Zr–O bond-breaking reaction of the ZrO$_{2}$ model cluster Zr(OH)$_{3}$-OZr(OH)$_{3}$ with HO$_{2}$⁻ (O–O bond retained) in water, 3 further explicit waters, etchant at 1 mol/L, a path on which the metal first binds the new group by ωB97M-V/SMD//B3LYP-D4 (remark: this method missed its lab check; includes the metal's uptake of water; the metal may hold too few waters; forms with a further bridge, which can be much lower, were left out) → free energy of TS4 (2 hydrogen transfers) relative to the isolated reactants at 25 °C -89.6 kJ mol⁻¹, Gibbs energy of the fourth intermediate relative to the separated reactants (with the bond whole and a new group other than water on the metal, 25 °C) -134.0 kJ/mol, relative Gibbs energy of transition state 5 (Zr–O scission, 25 °C, separated reactants = 0) -82.4 kJ mol⁻¹, ΔG of the product complex vs. separated reactants (25 °C) -85.2 kJ mol⁻¹
the aqueous cleavage of the Sn-O bond of Sn(OH)3-OSn(OH)3 (a cluster model of SnO2) by NH2OH (by its O), 3 further explicit waters, etchant at 1 mol/L, a path on which the metal first binds the new group by ωB97M-V/C-PCM//B3LYP-D4 (remark: this method missed its lab check; no saddle was found, so a constrained structure stands in for it; includes the metal's uptake of water; the metal may hold too few waters; forms with a further bridge, which can be much lower, were left out) → free energy of the Sn–O bond-breaking transition state TS4 relative to the isolated reactants at 25 °C -54.4 kJ mol⁻¹
H$_{3}$O⁺-assisted cleavage of the Si–O bond by HF in water for the Si(OH)$_{3}$-OSi(OH)$_{3}$ cluster model of SiO$_{2}$, 3 further explicit waters, etchant at 1 mol/L, its parts already together, associative path by ωB97M-V/SMD//B3LYP-D4 (remark: this method missed its lab check; in ωB97M-V/SMD it lies below a neighboring minimum, so is no barrier from that side) → free energy of the Si–O bond-breaking transition state TS4 relative to the isolated reactants at 25 °C 31.5 kJ mol⁻¹
aqueous cleavage of the Si-O bond of Si(OH)3-OGe(OH)3 (a cluster model of SiGe's oxide) by water (helped by H3PO4), 3 further explicit waters, etchant at 1 mol/L, associative path by r²SCAN-D4/SMD//B3LYP-D4 (remark: this method missed its lab check) → free energy of the Si–O bond-breaking transition state TS4 relative to the isolated reactants at 25 °C 67.0 kJ mol⁻¹, ΔG of the product complex vs. separated reactants (25 °C) 9.1 kJ mol⁻¹
hydrolytic cleavage of the silicon–nitrogen bond of the SiCN model compound Si(NH$_{2}$)$_{3}$-NHSi(CH$_{3}$)$_{3}$ by H$_{3}$O⁺ in aqueous acid, 3 further explicit waters, etchant at 1 mol/L, associative path by LC-ωPBE-D3(BJ)/SMD//B3LYP-D4 (remark: this method missed its lab check; in ωB97M-V/SMD it lies below a neighboring minimum, so is no barrier from that side) → free energy of the H-transfer transition state TS4 relative to the isolated reactants at 25 °C -51.9 kJ mol⁻¹
OH⁻-induced splitting of the Si–N bond of the water-solvated silicon nitride cluster Si(NH$_{2}$)(OH)$_{2}$-N(SiH$_{3}$)$_{2}$, 3 further explicit waters, etchant at 1 mol/L, associative path by r²SCAN-D4/SMD//B3LYP-D4 (remark: this method missed its lab check) → free energy of the Si–N bond-breaking transition state TS4 relative to the isolated reactants at 25 °C 32.1 kJ mol⁻¹, ΔG of the product complex vs. separated reactants (25 °C) -33.7 kJ mol⁻¹
aqueous cleavage of the Sb-O bond of Sb(OH)2-OSb(OH)2 (a cluster model of the native oxide of a III-V compound of Sb) by water, 3 further explicit waters, in pure water, associative path by r²SCAN-D4/SMD//B3LYP-D4 (remark: this method missed its lab check; no saddle was found, so a constrained structure stands in for it) → free energy of the Sb–O bond-breaking transition state TS4 relative to the isolated reactants at 25 °C 16.5 kJ mol⁻¹
aqueous cleavage of the Si-O bond of Si(OH)3-OAs(OH)2 (a cluster model of arsenic-doped oxide) by HF with H3O⁺, 3 further explicit waters, etchant at 1 mol/L, its parts already together, associative path by LC-ωPBE-D3(BJ)/SMD//B3LYP-D4 (remark: this method missed its lab check) → free energy of the Si–O bond-breaking transition state TS4 relative to the isolated reactants at 25 °C 26.8 kJ mol⁻¹, ΔG of the product complex vs. separated reactants (25 °C) -2.1 kJ mol⁻¹
aqueous reaction of H$_{3}$PO$_{4}$ with Si(NH$_{2}$)$_{2}$F–NHSiH$_{3}$ (a molecular model of silicon nitride) to cleave the Si–N linkage, 2 further explicit waters, etchant at 1 mol/L, associative path by LC-ωPBE-D3(BJ)/SMD//B3LYP-D4 (remark: this method missed its lab check; in ωB97M-V/SMD it lies below a neighboring minimum, so is no barrier from that side) → free energy of the H-transfer transition state TS4 relative to the isolated reactants at 25 °C -75.7 kJ mol⁻¹, G(TS5) − G(separated reactants) for H transfer at 25 °C -76.9 kJ mol⁻¹
the aqueous cleavage of the Si-N bond of Si(NHSiH3)3-NH2 (a cluster model of silicon nitride) by water (helped by H2SO4), 3 further explicit waters, etchant at 1 mol/L, its parts already together, associative path by PBE0-D3(BJ)/SMD//B3LYP-D4 (remark: this method missed its lab check) → free energy of the Si–N bond-breaking transition state TS4 relative to the isolated reactants at 25 °C -8.5 kJ mol⁻¹, ΔG of the product complex vs. separated reactants (25 °C) -85.3 kJ mol⁻¹